Crystal & Space group & Functional & Remark & Result \\
\hline
Sc$_6$In$_2$ON & Fm$\bar{3}$m & r2SCAN & - & mean Bader basin volume (Sc) 12.2 Å³; mean Bader basin volume (In) 37.8 Å³; mean Bader basin volume (O) 12.7 Å³; mean Bader basin volume (N) 14.5 Å³ \\
CaMg$_{14}$MnO$_{16}$ & Pmmm & r2SCAN+U & - & volume 9.8 Å³ per atom \\
C7H16AgN3O4 & P-1 & r2SCAN+rVV10 & - & electron density of states mass 18 m_e; effective density of conduction states at 300 K 1.9e+21 per cm³; distance to the next conduction band 0.07 eV; hole mass 19 m_e; hole density of states mass 16 m_e; effective density of valence states at 300 K 1.6e+21 per cm³ \\
LiAcOTe & P4/nmm & r2SCAN & - & volume 23.3 Å³ per atom \\
TmLuS$_2$Br$_2$ & Pmm2 & HSE06 & 4f levels left out & calculated band gap 3.80 eV \\
SnCl$_4$·8H$_2$O & C2/c & r2SCAN+rVV10 shifted to the HSE06 gap & - & onset of direct absorption at 1 per μm 5.28 eV; calculated onset above band gap 0.25 eV; onset of direct absorption at 10 per μm 5.58 eV; direct absorption at 589 nm 0.00 per μm; efficiency of an ideal solar cell 0.5 μm thick by direct absorption 0.0 % \\
ScRhIr$_2$B$_2$ & Cmmm & r2SCAN & - & mean Bader basin volume (Sc) 11.3 Å³; mean Bader basin volume (Rh) 15.8 Å³; mean Bader basin volume (Ir) 18.0 Å³; mean Bader basin volume (B) 6.7 Å³ \\
TlIn2GaF6 & R-3 & r2SCAN & - & electrons per atom (filled shells, Tl 6s) 1.8; band centre from the valence band top (filled shells, Tl 6s) -3.54 eV; electrons per atom (filled shells, Tl 6p) 0.6; band centre from the valence band top (filled shells, Tl 6p) -2.81 eV; electrons per atom (filled shells, In 5s) 1.6; band centre from the valence band top (filled shells, In 5s) -1.60 eV \\
Mg$_2$ZrFe$_9$ & R$\bar{3}$m & r2SCAN & - & mean Bader basin volume (Mg) 5.9 Å³; mean Bader basin volume (Zr) 14.8 Å³; mean Bader basin volume (Fe) 15.8 Å³ \\
MnNi$_9$Sn$_2$ & P4/mmm & r2SCAN & - & formation energy -0.14 eV per atom \\
Ir$_3$Al$_4$ & R$\bar{3}$m & r2SCAN & - & bulk modulus 201 GPa \\
Fr$_2$PdSe$_2$ & Immm & r2SCAN+rVV10 & - & calculated least direct gap 1.53 eV; calculated band gap with spin-orbit coupling 0.97 eV; calculated least direct gap with spin-orbit coupling 1.52 eV \\
CoRe2O8 & P-3m1 & r2SCAN+U+rVV10 & - & mean Bader basin volume (Co) 8.8 Å³; mean Bader basin volume (Re) 11.6 Å³; mean Bader basin volume (O) 16.8 Å³ \\
Cu$_{2}$K$_{2}$RbCl$_{6}$ & C2/m & r2SCAN+U+rVV10 & - & electrons per atom (filled shells, Rb 4p) 6.0; band centre from the Fermi level (filled shells, Rb 4p) -9.84 eV; electrons per atom (filled shells, K 3p) 6.0; band centre from the Fermi level (filled shells, K 3p) -12.76 eV; electrons per atom (filled shells, Cu 3d) 9.6; band centre from the Fermi level (filled shells, Cu 3d) -2.65 eV \\
Sr$_2$HoNbO$_6$ & P2$_1$/c & r2SCAN & - & hole mass (at 4° from a) 4.9 m_e; hole mass (at 4° from the normal to the ab plane) 5.9 m_e; hole mass (along b) 7.7 m_e \\
LaZn13 & Fm-3c & r2SCAN & - & electrons per atom (filled shells, La 5d) 3.1; band centre from the Fermi level (filled shells, La 5d) -2.42 eV; electrons per atom (filled shells, La 4f) 0.2; band centre from the Fermi level (filled shells, La 4f) -1.84 eV; electrons per atom (filled shells, Zn 3d) 10; band centre from the Fermi level (filled shells, Zn 3d) -8.08 eV \\
Sr4Nb5O15 & C2/m & r2SCAN & - & electrons per atom (filled shells, Nb 4d) 2.8; band centre from the Fermi level (filled shells, Nb 4d) -5.97 eV; electrons per atom (filled shells, O 2p) 5.0; band centre from the Fermi level (filled shells, O 2p) -5.61 eV \\
La$_2$Ni$_4$AgGe$_3$ & P$\bar{4}$m2 & r2SCAN & - & electrons per atom (filled shells, Ag 4d) 9.7; band centre from the Fermi level (filled shells, Ag 4d) -5.32 eV; electrons per atom (filled shells, Ge 4s) 1.4; band centre from the Fermi level (filled shells, Ge 4s) -8.90 eV; electrons per atom (filled shells, Ge 4p) 3.1; band centre from the Fermi level (filled shells, Ge 4p) -3.05 eV \\
Au$_5$Sb & C2/m & r2SCAN & - & resistivity times mean free path along worst axis 12.3 ×10⁻¹⁶ Ω m² \\
CsAgHBr3 & C2/m & r2SCAN+SOC & - & valence spin splitting 0.00 meV; valence spin splitting coefficient α 0.00 eV Å; conduction spin splitting 0.00 meV; conduction spin splitting coefficient α 0.00 eV Å \\
Y$_2$FeAuC & P4/mmm & r2SCAN & - & log moment slope with log volume 1.01; hydrostatic bulk modulus 109 GPa \\
Sr2La4Bi3O2 & I4/mmm & r2SCAN+rVV10 & - & interband ε2 (0.5 eV) 21; interband ε2 (0.75 eV) 15; interband ε2 (1 eV) 5.7; interband ε2 (1.25 eV) 8.0; interband ε2 (1.5 eV) 6.9; interband ε2 (2 eV) 4.3 \\
TiMoS$_3$ & P2$_1$/m & r2SCAN & - & mean Bader charge (Ti) 1.69 e; mean Bader charge (Mo) 1.22 e; mean Bader charge (S) -0.97 e \\
NbNiRuRh & Pmmm & r2SCAN & - & quadrupole coupling size (Ni) 1.26 MHz; highest NQR line (Ni) 0.654 MHz; field gradient Vzz (Ru) -5.05 ×10²¹ V/m²; field gradient's asymmetry (Ru) 0.79; quadrupole coupling size (Ru) 56.2 MHz; highest NQR line (Ru) 15.4 MHz \\